Simulation summary

Crystal, Space group, Functional, net spin moment [μB per atom]
antimony telluroiodide, No. 12, DFT (r2SCAN), 0.00
PHF₂, No. 19, r²SCAN+D4, 0.00
ThP2, Pnma, r²SCAN+rVV10, 0.00
sulvanite-type copper vanadium telluride, No. 215, DFT (r2SCAN), 0.00
calcium manganese technetium oxide CaMnTc₂O₆, No. 31, r²SCAN+U, 0.00
rubidium manganese palladium bromide Rb₂MnPdBr₆, No. 127, r²SCAN+U+rVV10, 0.00
intermetallic La₅Bi₃, No. 193, DFT (PBE), 0.00
Mn3Ir3Ge2B, P-62m, DFT (r2SCAN), 1.44